DFT results

tetragonal Zn4MnTe4Se (I-4) | r²SCAN+rVV10 and PBEsol+U | band center of the strongest IR absorption: 177 cm^-1 | integrated molar absorption coefficient of the strongest IR band: 441 km/mol | total infrared intensity: 1442 km/mol | frequency of the highest polar LO mode: 220 cm^-1
monoclinic LiBaBO3 (P21/c) | DFT-r2SCAN | band center of the strongest IR absorption: 1224 cm^-1 | integrated molar absorption coefficient of the strongest IR band: 1279 km/mol | total infrared intensity: 4019 km/mol | frequency of the highest polar LO mode: 1354 cm^-1
monoclinic GeSb4S7 (P21/m) | r²SCAN+rVV10 and r²SCAN | band center of the strongest IR absorption: 111 cm^-1 | integrated molar absorption coefficient of the strongest IR band: 2756 km/mol | total infrared intensity: 8601 km/mol | frequency of the highest polar LO mode: 350 cm^-1
LiGa(SeO3)2 (I-42d) | DFT-r2SCAN | band center of the strongest IR absorption: 735 cm^-1 | integrated molar absorption coefficient of the strongest IR band: 1372 km/mol | total infrared intensity: 5725 km/mol | frequency of the highest polar LO mode: 856 cm^-1
natisite-type Li2VSiO5 | r²SCAN+U and HSE06 | band center of the strongest IR absorption: 895 cm^-1 | integrated molar absorption coefficient of the strongest IR band: 2553 km/mol | total infrared intensity: 6759 km/mol | frequency of the highest polar LO mode: 1064 cm^-1
BaY2NiO5 (Immm) | r²SCAN+U and HSE06 | band center of the strongest IR absorption: 338 cm^-1 | integrated molar absorption coefficient of the strongest IR band: 1450 km/mol | total infrared intensity: 6697 km/mol | frequency of the highest polar LO mode: 801 cm^-1
usovite-type Ba2CaCuFe2F14 | r²SCAN+U and HSE06 | band center of the strongest IR absorption: 506 cm^-1 | integrated molar absorption coefficient of the strongest IR band: 756 km/mol | total infrared intensity: 5398 km/mol | frequency of the highest polar LO mode: 589 cm^-1
Y(SeO3)F (P21/m) | DFT-r2SCAN | band center of the strongest IR absorption: 660 cm^-1 | integrated molar absorption coefficient of the strongest IR band: 936 km/mol | total infrared intensity: 3424 km/mol | frequency of the highest polar LO mode: 905 cm^-1
BaSm2PdO5 (P4/mbm) | DFT-r2SCAN | band center of the strongest IR absorption: 591 cm^-1 | integrated molar absorption coefficient of the strongest IR band: 1455 km/mol | total infrared intensity: 7084 km/mol | frequency of the highest polar LO mode: 696 cm^-1
PbUO4 (Pbcm) | DFT-r2SCAN | band center of the strongest IR absorption: 676 cm^-1 | integrated molar absorption coefficient of the strongest IR band: 1462 km/mol | total infrared intensity: 7117 km/mol | frequency of the highest polar LO mode: 793 cm^-1
tetragonal Ba2MnTaO6 (I4/mmm) | r²SCAN+U and HSE06 | band center of the strongest IR absorption: 234 cm^-1 | integrated molar absorption coefficient of the strongest IR band: 5353 km/mol | total infrared intensity: 13056 km/mol | frequency of the highest polar LO mode: 736 cm^-1
wurtzstannite Cu2MnGeS4 | r²SCAN and PBEsol+U | band center of the strongest IR absorption: 366 cm^-1 | integrated molar absorption coefficient of the strongest IR band: 257 km/mol | total infrared intensity: 1579 km/mol | frequency of the highest polar LO mode: 391 cm^-1
CaAlTaO5 (C2/c) | DFT-r2SCAN | band center of the strongest IR absorption: 563 cm^-1 | integrated molar absorption coefficient of the strongest IR band: 1423 km/mol | total infrared intensity: 8854 km/mol | frequency of the highest polar LO mode: 898 cm^-1
AgIn2PSe2 (I-4m2) | r²SCAN+rVV10 and r²SCAN | band center of the strongest IR absorption: 313 cm^-1 | integrated molar absorption coefficient of the strongest IR band: 498 km/mol | total infrared intensity: 1325 km/mol | frequency of the highest polar LO mode: 329 cm^-1
Co2(OH)3Cl (C2/m) | r²SCAN+U and HSE06 | band center of the strongest IR absorption: 3721 cm^-1 | integrated molar absorption coefficient of the strongest IR band: 793 km/mol | total infrared intensity: 3933 km/mol | frequency of the highest polar LO mode: 3739 cm^-1
SrAu2GeS4 (I222) | r²SCAN+rVV10 and r²SCAN | band center of the strongest IR absorption: 366 cm^-1 | integrated molar absorption coefficient of the strongest IR band: 304 km/mol | total infrared intensity: 1528 km/mol | frequency of the highest polar LO mode: 388 cm^-1